Calculated properties

amorphous In-Zn-O with In:Zn = 5:1, O atom (bonded to 3 In and 1 Zn; 3.34 Å from the defect) at interstitial H (charge -1; as a hydroxyl; nearest metals Zn at 2.5 Å, Zn at 2.7 Å, In at 2.8 Å, In at 2.8 Å and In at 2.9 Å) | LAK on r2SCAN geometries (remark: such values missed their lab check; a learned potential made the glass; it may ionize in a larger cell; metals trap two of the electrons, and in HSE06 such forms are almost never as stable as charge +1) | oxygen-17 quadrupolar coupling C_Q: 2.24 MHz
amorphous In-Ga-O with In:Ga = 1:1, O atom (bonded to 1 In and 2 Ga; 3.46 Å from the defect) at an O vacancy with one H 2.1 Å away (charge -1; as H on metal; the missing O was bonded to 1 In and 2 Ga; the metals nearest to the vacant site are Ga at 1.4 Å, In at 1.7 Å, Ga at 2.5 Å, Ga at 3.4 Å and Ga at 3.4 Å) | r2SCAN (remark: such values missed their lab check; a learned potential made the glass; the structure isn't a minimum in HSE06; metals trap two of the electrons, and in HSE06 such forms are almost never as stable as charge +1) | oxygen-17 quadrupolar coupling C_Q: 6.34 MHz | EFG tensor asymmetry: 0.59
amorphous In-Ga-O with In:Ga = 2:1, O atom (bonded to 4 In; 2.56 Å from the defect) at an O vacancy holding one H (charge +1; as H on metal; the missing O was bonded to 4 In; nearest metals In at 2.2 Å, In at 2.2 Å, In at 2.5 Å, In at 2.6 Å and Ga at 3.6 Å) | HSE06 on r2SCAN geometries (remark: such values missed their lab check; a learned potential made the glass) | oxygen-17 quadrupolar coupling C_Q: 3.83 MHz
amorphous InGaZnO_x (In/Ga/Zn molar ratio 4/1/1), O atom (bonded to 2 In and 1 Ga; 3.62 Å from the defect) at interstitial H (charge -1; as a hydroxyl; nearest metals Zn at 2.4 Å, In at 2.7 Å, In at 3.1 Å, Ga at 3.1 Å and Ga at 3.2 Å) | LAK on r2SCAN geometries (remark: such values missed their lab check; a learned potential made the glass; it may ionize in a larger cell; metals trap two of the electrons, and in HSE06 such forms are almost never as stable as charge +1; includes a lasting rearrangement of the glass) | oxygen-17 quadrupolar coupling C_Q: 4.12 MHz
amorphous In-Zn oxide (In:Zn = 1:5), O atom (bonded to 1 In and 3 Zn; 3.66 Å from the defect) at interstitial H (charge -1; as a hydroxyl; nearest metals Zn at 2.3 Å, Zn at 2.5 Å, Zn at 2.5 Å, Zn at 2.5 Å and In at 2.8 Å) | HSE06 on r2SCAN geometries (remark: such values missed their lab check; a learned potential made the glass; it may ionize in a larger cell; metals trap two of the electrons, and in HSE06 such forms are almost never as stable as charge +1; includes a lasting rearrangement of the glass) | oxygen-17 quadrupolar coupling C_Q: -2.73 MHz
amorphous InGaZnO_x (In/Ga/Zn molar ratio 1/3/6), O atom (bonded to 2 Ga and 1 Zn; 2.84 Å from the defect) at an O vacancy (charge +2; the missing O was bonded to 1 Ga and 3 Zn; nearest metals Zn at 2.2 Å, Ga at 2.3 Å, Zn at 2.5 Å, Zn at 2.6 Å and Ga at 3.1 Å) | LAK on r2SCAN geometries (remark: such values missed their lab check; a learned potential made the glass; includes a lasting rearrangement of the glass) | oxygen-17 quadrupolar coupling C_Q: 3.95 MHz
amorphous In-Ga-Zn oxide (In:Ga:Zn = 2:3:1), O atom (bonded to 1 In and 3 Ga; 3.46 Å from the defect) at an O vacancy (charge +2; the missing O was bonded to 1 In, 2 Ga and 1 Zn; nearest metals Zn at 2.2 Å, Ga at 2.3 Å, Ga at 2.3 Å, In at 2.5 Å and Ga at 3.3 Å) | r2SCAN (remark: such values missed their lab check; a learned potential made the glass; includes a lasting rearrangement of the glass) | oxygen-17 quadrupolar coupling C_Q: 3.48 MHz | EFG tensor asymmetry: 0.79
amorphous InGaZnO_x (In/Ga/Zn molar ratio 3/2/1), O atom (bonded to 1 In, 1 Ga and 1 Zn; 3.60 Å from the defect) at interstitial H (charge -1; as a hydroxyl; nearest metals Ga at 2.4 Å, In at 2.5 Å, In at 2.8 Å, In at 3.0 Å and In at 3.6 Å) | HSE06 on r2SCAN geometries (remark: such values missed their lab check; a learned potential made the glass; it may ionize in a larger cell; metals trap two of the electrons, and in HSE06 such forms are almost never as stable as charge +1) | oxygen-17 quadrupolar coupling C_Q: 5.67 MHz
amorphous In2O3 (a-In2O3), O atom (bonded to 4 In; 3.48 Å from the defect) (the higher in coupling of 2 such) at an O vacancy (charge +2; the missing O was bonded to 3 In; nearest metals In at 2.2 Å, In at 2.3 Å, In at 2.4 Å, In at 3.1 Å and In at 3.2 Å) | r2SCAN (remark: such values missed their lab check; a learned potential made the glass; the sign means little, as η is near 1) | oxygen-17 quadrupolar coupling C_Q: 2.44 MHz | EFG tensor asymmetry: 0.91
amorphous Ga-Zn-O with Ga:Zn = 2:1, O atom (bonded to 2 Ga and 1 Zn; 3.73 Å from the defect) at an O vacancy with one H 2.5 Å away (charge -1; as H on metal; the missing O was bonded to 2 Ga and 2 Zn; the metals nearest to the vacant site are Zn at 1.6 Å, Ga at 2.1 Å, Ga at 2.2 Å, Zn at 2.4 Å and Ga at 3.6 Å) | LAK on r2SCAN geometries (remark: such values missed their lab check; a learned potential made the glass; metals trap two of the electrons; the sign means little, as η is near 1) | oxygen-17 quadrupolar coupling C_Q: -4.22 MHz
amorphous In-Zn-O with In:Zn = 1:3, O atom (neighbours Zn at 1.91 Å (which has 4 O), Zn at 1.93 Å (4 O), In at 2.15 Å (4 O); 3.33 Å from the defect) at an O vacancy holding one H (charge -1; as H on metal; the missing O was bonded to 3 In and 1 Zn; nearest metals In at 1.6 Å, In at 2.0 Å, Zn at 2.3 Å, In at 2.7 Å and In at 3.6 Å) | LAK on r2SCAN geometries (remark: such values missed their lab check; a learned potential made the glass; it may ionize in a larger cell; metals trap two of the electrons, and in HSE06 such forms are almost never as stable as charge +1) | oxygen-17 quadrupolar coupling C_Q: 4.34 MHz | EFG tensor asymmetry: 0.67
amorphous Ga-Zn-O with Ga:Zn = 1:5, O atom (bonded to 4 Zn; to 5 Zn without the defect; 3.25 Å from the defect) at an O vacancy with one H 2.4 Å away (charge -1; as H on metal; the missing O was bonded to 4 Zn; the metals nearest to the vacant site are Zn at 1.6 Å, Zn at 1.6 Å, Zn at 1.8 Å, Zn at 2.3 Å and Zn at 3.2 Å) | HSE06 on r2SCAN geometries (remark: such values missed their lab check; a learned potential made the glass; the structure isn't a minimum in HSE06; it may ionize in a larger cell; metals trap two of the electrons, and in HSE06 such forms are almost never as stable as charge +1; the sign means little, as η is near 1) | oxygen-17 quadrupolar coupling C_Q: -2.37 MHz
InGaZnO4 quenched into the amorphous state at 3 K ps⁻¹, O atom (bonded to 2 Ga and 2 Zn at 1.84 to 2.14 Å), quenched structure 6, no defects | LAK on r2SCAN geometries (remark: such values missed their lab check; a learned potential made the glass; the sign means little, as η is near 1) | oxygen-17 quadrupolar coupling C_Q: -1.85 MHz
amorphous In-Ga oxide (In:Ga = 1:5), O atom (bonded to 3 Ga; 3.09 Å from the defect) at interstitial H (charge +1; as a hydroxyl; nearest metals Ga at 2.4 Å, Ga at 2.5 Å, Ga at 2.6 Å, Ga at 2.8 Å and Ga at 3.1 Å) | LAK on r2SCAN geometries (remark: such values missed their lab check; a learned potential made the glass; includes a lasting rearrangement of the glass) | oxygen-17 quadrupolar coupling C_Q: 6.77 MHz
amorphous InGaZnO_x (In/Ga/Zn molar ratio 1/2/1), O atom (bonded to 1 Ga and 2 Zn; 2.92 Å from the defect) at an O vacancy with one H 3.5 Å away (charge -1; as H on metal; the missing O was bonded to 1 In and 2 Ga; the metals nearest to the vacant site are In at 1.5 Å, Ga at 1.7 Å, In at 2.6 Å, Ga at 2.9 Å and Ga at 3.2 Å) | LAK on r2SCAN geometries (remark: such values missed their lab check; a learned potential made the glass; metals trap two of the electrons, and in HSE06 such forms are almost never as stable as charge +1; the sign means little, as η is near 1) | oxygen-17 quadrupolar coupling C_Q: 3.98 MHz
amorphous In-Zn oxide (In:Zn = 2:1), O atom (bonded to 4 In at 2.07 to 2.34 Å), defect-free, quenched sample 8 | r2SCAN with semicore states (remark: such values missed their lab check; a learned potential made the glass) | oxygen-17 quadrupolar coupling C_Q: 2.93 MHz